Calculated properties

Crystal & Symmetry & Functional & Compression modulus [GPa] \\
\hline
Tl3VSe4 & I-43m & DFT-r2SCAN & 24 \\
hexagonal ThTiGe3 & P6_3/mmc & DFT-r2SCAN & 114 \\
monoclinic Y15CrO16(O2)8 & Cm & DFT-r2SCAN & 157 \\
Sr23LuZr4O32 & Cmmm & DFT-r2SCAN & 88 \\
LaZnB5O10 & P21/c & DFT-r2SCAN & 160 \\
cubic LiHfAl6 & Fm-3m & DFT-r2SCAN & 94 \\
InSb3Se6 & P21/m & DFT-r2SCAN & 19 \\
tetragonal Ca2VO4 & I4/mmm & r2SCAN+U & 150 \\
CaZrSi2O7 & C2 & DFT-PBEsol & 141 \\
monoclinic GaV3O9 & C2/c & DFT-r2SCAN & 44 \\
triclinic CoFeTi4S8 & P-1 & DFT-r2SCAN & 75 \\
trigonal YSc2N3 & P-3m1 & DFT-r2SCAN & 195 \\